We ran r2SCAN on Pt3AuB in R-3m and found that its color coordinate L* is 79, its a* is 2, its colour coordinate b* is 8 and its CIELAB chroma C* is 9.
We ran r2SCAN on Zr$_{4}$ZnC$_{3}$ in No. 194 and found that its color coordinate L* is 69, its a* is -4, its colour coordinate b* is -4 and its CIELAB chroma C* is 6.
When Mg$_{14}$HfBi in No. 187 is calculated with r2SCAN, the color coordinate L* is 89, the a* is 0.00, the colour coordinate b* is -2 and the CIELAB chroma C* is 2.
When Ta$_{4}$W$_{3}$Rh in No. 47 is calculated with r2SCAN, the color coordinate L* is 82, the a* is 0.00, the colour coordinate b* is 7 and the CIELAB chroma C* is 7.
We ran r2SCAN on Nb$_{4}$AlC$_{2}$ in No. 63 and found that its color coordinate L* is 77, its a* is 1, its colour coordinate b* is 3 and its CIELAB chroma C* is 3.
We ran r2SCAN on MgHfCo2 in P4/mmm and found that its color coordinate L* is 77, its a* is -1, its colour coordinate b* is 2 and its CIELAB chroma C* is 2.
When TaNb$_{2}$B$_{4}$ in No. 71 is calculated with r2SCAN, the color coordinate L* is 76, the a* is 1, the colour coordinate b* is 2 and the CIELAB chroma C* is 2.
When La$_{2}$Ni$_{5}$Ga$_{3}$ in No. 72 is calculated with r2SCAN, the color coordinate L* is 81, the a* is 2, the colour coordinate b* is 6 and the CIELAB chroma C* is 6.
When Ta2Ge in I4/mcm is calculated with r2SCAN, the color coordinate L* is 77, the a* is -1, the colour coordinate b* is 1 and the CIELAB chroma C* is 1.
We ran r2SCAN on Sc$_{4}$Ir$_{3}$Pd in No. 123 and found that its color coordinate L* is 77, its a* is 5, its colour coordinate b* is 19 and its CIELAB chroma C* is 20.
When Pd$_{2}$ZnAl$_{4}$ in No. 123 is calculated with r2SCAN, the color coordinate L* is 78, the a* is -3, the colour coordinate b* is -5 and the CIELAB chroma C* is 6.
We ran r2SCAN on Zr$_{3}$Rh$_{2}$IrGa$_{3}$ in No. 189 and found that its color coordinate L* is 78, its a* is -4, its colour coordinate b* is 1 and its CIELAB chroma C* is 4.